First-principles data

When Hf2Ti5N7 (C2/m) (C2/m order with 43% unlike pairs) is calculated with LDA (VWN) (remark: doubtful: it includes the strain energy of another functional's geometry), the relative energy taking the C2/m atomic ordering with 52% unlike-species pairs as zero is -4.919 meV per atom.